| formula | case | method | remark | bond length O-Ti [Å] | hydrogen-bond length from H to its acceptor (accepted from O) [Å] | hydrogen-bond length from H to its acceptor (accepted from N) [Å] |
|---|---|---|---|---|---|---|
| (001)-oriented anatase TiO2 after surface hydroxylation (4.7 × 10¹⁴ terminal OH groups/cm²) | surface O atom (bonded to Ti; accepting an H bond from N, accepting an H bond from O; 0.2 Å below the adsorbate-free surface's top heavy atom) beside the adsorbed product of the step (O)2Ti(NMe2)2* + H2O → (O)2Ti(NMe2)(OH)* + HNMe2 (earlier: Ti(NMe2)4 binds at O-H and loses NMe2 as HNMe2, then the grafted group loses NMe2 as HNMe2 to another O-H), coverage = 0.78/nm2 | r²SCAN+rVV10 | the real surface's full reconstruction is left out; one NMe2 had taken a further hydrogen beforehand, which the equation doesn't show; the product may have lower forms | 1.70 | 1.48 | 1.73 |